Calculated properties

CdCl2-type Cl2Mg, +3.6% shear, axes [1-100] and [11-20]
functional: PBEsol+D3
wavenumber of the lowest-lying optical phonon at the Brillouin zone centre (negative if imaginary): 160.2 cm-1

Ti3Mo3RhCu (space group R3)
functional: PET-MAD-S 1.6 (machine-learned potential)
second-order elastic constant C44: 100.5 GPa
ν (Hill average): 0.276
longitudinal sound speed in the polycrystalline material: 5.918 km s⁻¹
vt (polycrystal): 3.294 km s⁻¹
Debye temperature derived from elastic moduli: 443.4 K

SrHgIn2Ge (space group I4mm), -1.6% biaxial strain in the (110) plane
functional: PET-MAD-S 1.6 (machine-learned potential)
remark: without LO-TO splitting
highest-frequency Γ mode without LO–TO splitting: 188 cm-1

HgZnO2 (space group R3m)
functional: r²SCAN
formation energy per atom: -0.87 eV/atom

AlF6Pd (space group #12)
functional: vdW-DF3-opt2
DOS near EF (about ±0.2 eV): 0.713 states/eV per atom

CoMo4Nb (space group #35), (001) in-plane biaxial strain of +1.6%
functional: HISS
calculated band gap: 0.00 eV

AsBeNa (space group #187)
functional: TASK
calculated minimum direct energy gap: 2.934 eV

Cu4NiTa (space group #216), lattice fixed to that of TaPtCu4
functional: MS1
DOS near EF (about ±0.2 eV): 0.622 states/eV per atom